Computed values

1. honeycomb IrNa2O3: rVV10 (remark: the same as without the splitting, since it is a metal in rVV10) highest phonon at Γ with LO-TO splitting 511 cm⁻¹
2. kyawthuite (BiO4Sb): PBE+D3 highest phonon at Γ with LO-TO splitting 724 cm⁻¹
3. cryolite-type F6K3Y in P21/c: PBE highest phonon at Γ with LO-TO splitting 445 cm⁻¹
4. ZrS3 (zirconium sulfide) in P21/m: revPBE highest phonon at Γ with LO-TO splitting 525 cm⁻¹
5. CaF2 in Fm-3m: r²SCAN+D3 highest phonon at Γ with LO-TO splitting 481 cm⁻¹, LO phonon at Γ 481 cm⁻¹ [experiment: zone-centre LO phonon 482 cm⁻¹ (cubic, 298 K)]
6. tetragonal BaMoO4: PBEsol highest phonon at Γ with LO-TO splitting 899 cm⁻¹
7. KNb3O8 in Cmcm: HSE06 highest phonon at Γ with LO-TO splitting 1028 cm⁻¹
8. AlC2Ti3 MAX phase: r²SCAN+D4 (remark: the same as without the splitting, since it is a metal in r²SCAN+D4) highest phonon at Γ with LO-TO splitting 677 cm⁻¹